At the transition-state theory on HSE06-D3(BJ)//r2SCAN+rVV10 level, the reaction O-H* + SiMe2(tBu)(NMe2) → O-SiMe2(tBu)* + HNMe2 (SiMe2(tBu)(NMe2) = (tert-butyl)(dimethylamino)dimethylsilane) on a-SiO₂ with a surface OH coverage of 4.1 per nm² (1.45 nm² surface unit cell, gas-phase pressure of 10 Pa) (remark: r2SCAN+rVV10 missed its lab check on sticking probabilities; a lower path may exist; one patch of a glass that a learned potential made; the slab has a lower form) shows a log10 of the site-normalised net rate (s⁻¹) at 150 °C, parallel reactions not considered of -1.2, a log10 of the site-normalised net rate (s⁻¹) at 250 °C, parallel reactions not considered of -1.6, a log10 of the site-normalised net rate (s⁻¹) at 350 °C, parallel reactions not considered of -1.9 and a log10 of the site-normalised net rate (s⁻¹) at 450 °C, parallel reactions not considered of -2.0.